DFT results

the WSSe/MoSe2 heterobilayer with AbA CbC stacking (top layer S-W-Se from the bottom up) (bottom-up stacking notation, uppercase anions, strained into a commensurate 1×1 cell) was studied in HSE06 on r2SCAN+rVV10 geometries (remark: not checked against measurements), where its valence band maximum relative to the vacuum above (at Γ) equals -4.951 eV, its share of the valence band maximum on layer 1 from the bottom equals 50 %, its share of the valence band maximum on layer 2 from the bottom equals 50 %, its conduction band minimum relative to the vacuum above (at K) equals -3.447 eV, its share of the conduction band minimum on layer 1 from the bottom equals 0.00 % and its share of the conduction band minimum on layer 2 from the bottom equals 100 %. An In atom (bonded to 5 O; 3.61 Å from the defect) at an O vacancy holding one H (charge -1; as H on metal; the missing O was bonded to 2 Ga and 2 Zn; nearest metals Zn at 1.3 Å, Zn at 1.6 Å, Ga at 2.3 Å, In at 2.8 Å and Ga at 3.2 Å) in amorphous InGaZnO4 (cooled at 3 K/ps) was studied in HSE06 on r2SCAN geometries (remark: such values missed their lab check, which had only other elements; a learned potential made the glass; it may ionize in a larger cell; metals trap two of the electrons, and in HSE06 such forms are almost never as stable as charge +1), where its quadrupole coupling C_Q of ¹¹⁵In equals 230 MHz. Within transition-state theory on rev-vdW-DF2//r2SCAN+rVV10, the reaction C2H2N3* + H* → triazole at a full inhibitor layer of 1,2,4-triazole (bound by triazole + OH* → C2H2N3* + H2O; 4.2 per nm²) on a-HfO2 with a surface OH coverage of 6.7 per nm² (simulation cell cross-section 1.19 nm²) (remark: r2SCAN+rVV10 missed its lab check on layers' densities and losses; one patch of a glass that a learned potential made; other bonds change too) is found to have a Arrhenius activation energy of the forward reaction (250 °C) of 0.95 eV, a log10 of the rate constant of the forward reaction in s⁻¹ (250 °C) of 4.6, a log10 of the reverse rate constant in s⁻¹ (250 °C) of 5.4, a Arrhenius activation energy of desorption of the gaseous product (250 °C) of 1.28 eV and a log10 of the rate constant of desorption of the gaseous product in s⁻¹ (250 °C) of 4.9. Within HSE06 hybrid DFT, N on Al's site in wurtzite AlN in P63mc (charge -3, spin 1/2, about C1 symmetry, nucleus: Al with 4 N at 1.81 to 1.90 Å, 2.33 Å from the atom with the most spin) is found to have a quadrupole coupling eQVzz/h of ²⁷Al of -7.31 MHz, a field-gradient asymmetry η of 0.86, a net spin on the atom (in its Voronoi cell) of 0.006 electrons and a net d spin on the atom (in its PAW sphere) of 0.003 electrons. the gas-phase dissociative electron attachment e⁻ + InH2(SiMe3) → InH(SiMe3) + H⁻ was studied in CCSD(T)//ωB97X-D3(BJ) (remark: not checked against measurements), where its thermochemical threshold energy at 0 K equals 2.24 eV. Within r2SCAN meta-GGA, an O atom (bonded to 1 Ga and 3 Zn; 2.66 Å from the defect) at interstitial H (charge -1; as H on metal; nearest metals Zn at 1.8 Å, In at 1.9 Å, Zn at 2.5 Å, In at 2.7 Å and Ga at 3.3 Å) in amorphous InGaZnO_x (In/Ga/Zn molar ratio 3/1/2) (remark: not checked against measurements; a learned potential made the glass; usually not the lowest form at this charge; includes a lasting rearrangement of the glass; without the cell's charged background, about 0.2 eV higher per unit of positive charge; with the core hole its sign may differ) is found to have an initial-state O 1s binding-energy shift (relative to its element's mean in the defect-free film) of -0.50 eV and an initial-state O 1s binding-energy shift (relative to the same atom without the defect) of 0.18 eV. Within rev-vdW-DF2, CHNC(CH3)NC adsorbed on the Al/Co termination of CoAl(110) is found to have a net Bader charge on the adsorbate of -1.26 e, a work function change on adsorption (one adsorbate per 0.91 nm²) of -0.82 eV and a highest harmonic wavenumber of the adsorbate of 3065 cm-1. Br_Se in free-standing monolayer 1T-PtSe2 was studied in HSE06 hybrid DFT (remark: the spin is unsure; such sites, shapes and spins missed their lab check), where its net spin moment (charge -1) equals 2 μB. interstitial O near the interface of amorphous Al2O3 on bixbyite In2O3(001) (1.9 Å into the amorphous Al2O3 from interface 2, bonded to 2 Al + 1 In at charge +2, bonded to 4 Al at charge -2, Fermi level at the VBM of bixbyite In2O3, against O2 molecules) was studied in HISS (remark: one site in one model; the defect moves or rebonds away from this site; its depth differs with its charge; not checked against measurements), where its formation energy (charge +1) equals -0.34 eV and its formation energy (charge -1) equals 4.30 eV. calcium- and titanium-codoped wurtzite AlN, with 8.33% and 8.33% of cation sites occupied, respectively ((0001) film, εxx = εyy = -3%, single SQS cell (Al40Ca4Ti4N48)) was studied in DFT-LDA (remark: not checked against measurements), where its lattice constant a equals 3.067 Å and its lattice constant c equals 5.097 Å. A surface Ru atom (bonded to 6 Al and 4 Ru, and to C and S of the adsorbate; level with the adsorbate-free surface's top heavy atom) beside intact adsorbed COS on clean RuAl(110) surface (surface coverage 1.00 nm⁻²) was studied in PBEsol ΔSCF on r2SCAN+rVV10 geometries (remark: its lab check passed, but had no case like this; at best metastable, as a reacted form is lower), where its core-level Ru 3d5/2 binding-energy shift (relative to the substrate's own line) equals 0.26 eV. the reaction 1/2 [RhCl(CO)2]2(g) + 1/2 H2(g) → Rh(s) + 2 CO(g) + HCl(g) was studied in optB88-vdW//rev-vdW-DF2 (remark: this method missed its lab check, putting depositions too far uphill), where its electronic reaction energy equals 1.63 eV, its reaction free energy with each gas at 1 bar (200 °C) equals 0.16 eV, its reaction free energy with each gas at 1 bar (300 °C) equals -0.12 eV and its reaction free energy with each gas at 1 bar (400 °C) equals -0.40 eV. the reaction Ru(chd)(CO)3* → Ru(chd)(CO)2* + CO* on Ru(0001) precovered with 1.3 chd per nm² (1.59 nm² cell, chd: 1,3-cyclohexadiene) was studied in rev-vdW-DF2 (remark: this method missed its lab check on clean surfaces' barriers; the search may have missed a lower arrangement of the layer), where its activation barrier from the adsorbed reactant equals 0.36 eV, its energy of the transition state relative to the gas-phase reactant equals -3.33 eV and its energy of the transition state less that on the clean surface, both relative to the gas equals 0.20 eV. Within r2SCAN+rVV10, O2 adsorbed on amorphous Si2N2O with 1.7 NH2, 3.4 OH and 3.4 NH per nm² (coverage 0.85 per nm², intact) (remark: one small patch, and a learned potential made the glass; the surface is metastable, as it has a lower form; at best metastable, as a reacted form is lower in r2SCAN+rVV10) is found to have a net Bader charge on the adsorbate of -0.02 e, a vacuum level shift on adsorption of 0.01 eV and a magnitude of the adsorbate's Hirshfeld spin moment of 1.97 μB. P trapped at a vacancy in W in Im-3m (vacancies in equilibrium, under 1 bar of P2, if no compound forms) was studied in r2SCAN+rVV10 on rescaled r2SCAN geometries (remark: not checked against measurements), where its log10 of the solubility in P atoms per host atom (100 °C) equals -7.7, its log10 of the solubility in P atoms per host atom (400 °C) equals -5.9 and its log10 of the solubility in P atoms per host atom (800 °C) equals -5.0. the dissociation of an isolated HfCl(NH2)2 molecule into Hf(NH2)2 and Cl⁻ upon capture of a free electron was studied in r2SCAN-D4//ωB97X-D3(BJ) (remark: not checked against measurements; the spin-orbit correction may lower a closed shell slightly too much), where its thermochemical threshold energy at 0 K equals 2.14 eV.